Calculated properties

HSE06 hybrid DFT run on WZ AlAs, beryllium substituting for aluminum (BeAl) finished: transition level above valence band (0/-1) = 0.09 eV, transition level below conduction band (0/-1) = 2.30 eV
r²SCAN+rVV10 with HSE06 band edges run on stibioclaudetite (SbAsO3) (P21/c), Cl on O's site, site 4e at 0.02 0.59 0.67 (remark: further charges may be stable) finished: transition level above valence band (+1/-1) = 3.02 eV, transition level below conduction band (+1/-1) = 1.47 eV
HSE06 hybrid DFT run on orthorhombic CaAgSb (Pnma, #62), hydrogen in an interstitial position (Hᵢ) finished: transition level above valence band (0/-1) = 0.00 eV, transition level below conduction band (0/-1) = 0.42 eV
HSE06 hybrid DFT run on Sr4RhTaO8 (Cmmm), W on Ta's site finished: transition level above valence band (+1/0) = 2.27 eV, transition level below conduction band (+1/0) = 1.23 eV, transition level above valence band (0/-1) = 3.17 eV, transition level below conduction band (0/-1) = 0.33 eV
r²SCAN with HSE06 band edges run on Zn2TeS (Cm), F on Te's site, site 2a at 0.43 0 0.79 finished: transition level above valence band (+1/-1) = 1.39 eV, transition level below conduction band (+1/-1) = 0.72 eV
r²SCAN+rVV10 with HSE06 band edges run on orthorhombic BaTb₂S₄ (Pnma, #62), terbium-site vacancy (VTb), 4c site (0.07, 0.25, 0.39) (remark: further charges may be stable; 4f levels left out) finished: transition level above valence band (-2/-3) = 1.33 eV, transition level below conduction band (-2/-3) = 1.24 eV
HSE06 hybrid DFT run on AgAlP2S6 (Fdd2), interstitial H finished: transition level above valence band (+1/-1) = 1.72 eV, transition level below conduction band (+1/-1) = 1.44 eV
r²SCAN with HSE06 band edges run on La2O2Se (P-3m1), interstitial Se finished: transition level above valence band (0/-1) = 1.37 eV, transition level below conduction band (0/-1) = 2.02 eV, transition level above valence band (-1/-2) = 1.37 eV, transition level below conduction band (-1/-2) = 2.01 eV